formula & symmetry & method & energy per atom referenced to the P21/m-ordered phase with 50% unlike pairs [meV/atom] \\
\hline
HfTiSe$_4$ & Pm & SevenNet-0 (machine-learned potential) & 0.081 \\